Simulation summary

## Ca2Bi2(PO4)3Cl (space group P1)
r2SCAN+rVV10 results
calculated minimum direct band gap: 3.72 eV

## Ag₂MnCO₂F₆ (space group C2/m)
hybrid DFT (HSE06) results
calculated minimum direct band gap: 3.07 eV

## TcTe₂O₆ (space group P4bm)
hybrid DFT (HSE06) results
calculated minimum direct band gap: 2.78 eV

## Ga₂SiO₅ (space group Pnnm)
DFT (r2SCAN) results
calculated minimum direct band gap: 4.20 eV